Computed values

PET-MAD-S 1.6 (machine-learned potential) run on Ag5Sn [C2], -3% biaxial strain in the (100) plane finished: lowest zone-center optical phonon frequency (negative if imaginary) = 63.93 cm⁻¹